Calculated properties

cubic LaSc$_3$Co$_4$Te$_4$ [No. 215]; GGA-PBE; E$_{mix}$ (ref. ScCoTe and LaCoTe, both F$\bar{4}$3m): 55.91 meV per atom